Simulation summary

Al4Co5Ge (space group #123), ε_[001] = +1%, uniaxial / DFT-PBEsol / lowest optical phonon at the zone centre (negative if imaginary): 89.81 cm⁻¹